When interstitial H near the interface of SiO2 on Si(001) (7.1 Å into the Si from interface 1, bonded to 2 Si at charge +1, bonded to 1 Si at charge -1) is calculated with HSE06 (remark: one site in one model; shallow levels aren't counted; its depth differs with its charge), the stable charge state q for EF = EV (Si) is 1 e and the charge state of lowest formation energy at the Si conduction band minimum is -1 e.
We ran r2SCAN on a dangling bond of Si3≡Si• type near the Si(001)/HfSiO4 interface (0.7 Å into the Si from interface 1, the upper (001) face of Si against HfSiO4) (remark: one site in one model; shallow levels aren't counted) and found that its stable charge state q for EF = EV (Si) is 0.00 e and its charge state of lowest formation energy at the Si conduction band minimum is -1 e.